Calculated properties

[rev-vdW-DF2] H-terminated Si(001)-(2×1), band of the bend of H bonded to Ge and Si (mixed with the bend of GeH bonded to two Si; the lower in wavenumber of 2 such; one mode per cell) at the reacting site after the step H* + H* → H2(g) (with both atoms from the first of two neighbouring top atoms that aren't dimerised (SiH-H and GeH-H); each site atom also has an outer H), computational cell 2.4 nm² in area (remark: the product may have lower forms): harmonic wavenumber = 572 cm-1